At the DD-PBE0 on r²SCAN geometries level, an additional molybdenum atom in the amorphous HfSiO4 matrix (charge state 0, averaged over the lowest-energy site in each cell) (remark: not checked against measurements; a learned potential made the glass; charge or spin leaves the guest in some cells) shows a solution energy relative to a free Mo atom of -1.47 eV.

At the transition-state theory on rev-vdW-DF2//r²SCAN+rVV10 (no better than guessing on published processes) level, the initial uptake of tetrakis(dimethylamido)hafnium with no inhibitor on bare W(110) versus amorphous Si3N4 with 4.3 F and 4.3 NH per nm² (precursor at 10 Pa) (remark: this method missed its lab check on sticking probabilities; first steps on ideal surfaces, not a film's selectivity; one patch of a glass that a learned potential made; the limits are for a further step that takes 1 s or no time; the slab has a lower form; this approach missed its lab check on selectivity; uptake on W(110) may be too high) shows a lower limit of log10 of the uptake rate on W(110) over that on fluorinated Si3N4 (150 °C) of 1.5, a lower limit of log10 of the uptake rate on W(110) over that on fluorinated Si3N4 (250 °C) of 3.0, a lower limit of log10 of the uptake rate on W(110) over that on fluorinated Si3N4 (350 °C) of 4.0, a upper limit of log10 of the uptake rate on W(110) over that on fluorinated Si3N4 (150 °C) of 3.1, a upper limit of log10 of the uptake rate on W(110) over that on fluorinated Si3N4 (250 °C) of 4.4 and a upper limit of log10 of the uptake rate on W(110) over that on fluorinated Si3N4 (350 °C) of 5.3.

According to ωB97X-D3(BJ), gaseous SiH2(OSiMe3)⁻ (singlet, anion of: dihydrido(trimethylsiloxo)silicon) has a distance from central Si to ligand H of 1.553 angstrom, a distance from central Si to ligand O of 1.762 angstrom, a H-Si-H angle (at the central atom) of 92 degrees and a H-Si-O angle (at the central atom) of 98 degrees.

At the B3LYP-D4/C-PCM level, the aqueous cleavage of the Ge-H bond of GeH(GeH3)2-H (a cluster model of germanium) by water (helped by H3PO4) (3 further explicit waters, etchant at 1 mol/L, direct path with no adduct) (remark: this method missed its lab check; ωB97M-V's barriers for Ge and SiGe are far above those from measured etch rates) shows a free energy rise between the two structures that determine the ωB97M-V barrier (25 °C) of 147.7 kJ/mol.

At the HSE06 ΔSCF on r²SCAN geometries level, F on O's site next to a vacancy of Sn in rutile SnO2 in P42/mnm (charge -3, atom: F with 2 Sn at 2.04 to 2.08 Å, part of the defect) (remark: such values missed their lab check, which had only other elements) shows a F 1s core-level shift with respect to F_O in the +1 charge state of -2.29 eV.

At the HSE06 (partly with r²SCAN force constants) + T-matrix and Boltzmann transport level, substitutional Hf on the Al site in zinc blende AlAs in #216 (1×10²⁰ cm⁻³ of defects in the +1 charge state, neglecting phonon-carrier scattering) (remark: the same calculation in r2SCAN missed its lab check on dopants that give free carriers; the defect's scattering is probably a little low) shows a κ_L (300 K, boundary MFP 20 nm) of 6.73 W/(m·K), a κ_L (300 K, boundary MFP 100 nm) of 12.8 W/(m·K) and a κ_L (300 K, boundary MFP 1000 nm) of 19.5 W/(m·K).

According to r²SCAN+rVV10, initially bare NiAl(110), after adsorbing 1.1 I per nm² (0.92 nm² cell) (remark: from a provisional projection) has an initial-state average ICOHP of the back bonds to Al left unbroken, for surface Ni that gains 1 added I neighbours of -1.56 eV and a post-modification mean ICOHP of surviving back bonds to Al at surface Ni bonded to 1 added I of -1.43 eV.

According to PBEsol on rescaled r²SCAN geometries, a free-standing 0.6 nm diameter [111] nanowire of Mo3Al in Pm-3n (16 atoms per repeat, as Al4Mo12) (remark: not checked against measurements) has a formation energy per atom relative to the parent bulk crystal at 0 K of 2.005 eV atom⁻¹ and an excess energy per unit nominal surface area at 0 K of 3.22 J/m².

At the r²SCAN on r²SCAN+rVV10 geometries level, reacted SiH4 (split into SiH3 (on O) and H (on Mo)) on Mo(110) surface with a 1/2 ML (2×1) oxygen overlayer in threefold sites (adsorbate coverage of 0.89 per nm²) (remark: other products may be lower) shows a work function of the adsorbate-covered surface of 4.70 eV.

According to transition-state theory on rev-vdW-DF2//r²SCAN+rVV10, the reaction RuO4 → RuO3* + O* at a full inhibitor layer of 3-hexyne (bound by hexyne → C6H9* + ½ H2; 2.7 per nm²), less one molecule per cell, on bare Cu(111) (1.48 nm² cell, gas at 10 Pa) (remark: not checked against measurements; with estimated vibrations) has an Arrhenius activation energy for reaction from the adsorbed state (250 °C) of 0.12 eV, a base-10 logarithm of the unimolecular rate constant from the adsorbed state in s⁻¹ at 250 °C of 12.0, a log10 of the backward rate constant (s⁻¹) at 250 °C of 10.9 and a log10 of the gross forward rate per site in s⁻¹ at 250 °C, not corrected for the reverse reaction of 4.3.

At the HSE06 level, wz-AlN:In,Y with 4.17% In and 4.17% Y as percentages of all cation sites (zero stress, one Al44In2Y2N48 special quasirandom structure (SQS)) (remark: the same calculation in r2SCAN+rVV10 missed its lab check) shows a squared thickness-mode coupling factor k_t² of 7.7 %.

According to HSE06-D3(BJ)//r²SCAN+rVV10, the reaction O-SnBr3* + H2O → O-SnBr2(OH)* + HBr (co-reactant's ligand exchange; following O-H* + SnBr4 → O-SnBr3* + HBr; the grafted Sn is bonded to two O of the surface) on non-crystalline InGaZnO4 with 6.9 surface OH per nm² (in-plane supercell area 1.16 nm²) (remark: r2SCAN+rVV10 missed its lab check on barriers; a lower path may exist; one patch of a glass that a learned potential made; the barrier may be largely the molecule's release from another site; the saddle may be that of another motion) has an activation energy from the adsorbed state of 1.77 eV, an E_TS − E(separated reactants) of 0.82 eV, an E_b,rev from an intermediate state of 0.37 eV and a max(E_j − E_i) over all states i and later states j of the reaction path, including the desorbed state of 2.17 eV.

According to ωB97M-V//r²SCAN+rVV10, the reaction In(C2H5)* + F* + C2H6(g) → In(C2H5)2* + HF(g) at a top In atom (originally bonded to 6 F) on (01-12)-oriented InF3 surface (1.17 nm² slab cell) (remark: not checked against measurements; a state may be metastable) has an energy change on ligand uptake of 2.07 eV.

At the PBEsol with a finer k-mesh on r²SCAN+rVV10 geometries level, a zero-bias MIM junction of FE Hf0.5Zr0.5O2(001) (Pca2_1) with Rh(110) on both sides (8 cation planes thick, ordered alloy, fcc Rh strained to fit the film, abrupt single-domain model, polarization counted from cubic fluorite, polarized from bottom to top, with one O moved from the film's outermost layer into the electrode at the top interface, one per 79 Å², neutral cell) (remark: not checked against measurements; an unfinished lab check has two electrodes in the wrong order) shows an energy to transfer that O atom into the electrode of 3.52 eV.

According to transition-state theory on r²SCAN+rVV10, the reaction O-H* + HfCp2Cl2 → O-Hf(C5H5)2Cl* + HCl (HfCp2Cl2 = dichlorobis(cyclopentadienyl)hafnium) on TiN(111), with a full layer of O in the places of the next N, and H on one O in three (0.93 nm² cell, gas at 10 Pa) (remark: this method missed its lab check on sticking probabilities; a lower path may exist) has a log10 of the net rate per site in s⁻¹ at 150 °C, for this reaction in the absence of competing ones of -7.8, a log10 of the net rate per site in s⁻¹ at 250 °C, for this reaction in the absence of competing ones of -6.8, a log10 of the net rate per site in s⁻¹ at 350 °C, for this reaction in the absence of competing ones of -6.1 and a log10 of the net rate per site in s⁻¹ at 450 °C, for this reaction in the absence of competing ones of -5.7.

According to r2SCAN, O at the fcc Ir Σ9 (114)[1-10] symmetric tilt GB (solute coverage of one atom per 1.25 nm²) (remark: this method missed its lab check) has a segregation energy at the most stable site, relative to a substitutional site in bulk Ir (negative = favorable segregation) of -1.52 eV.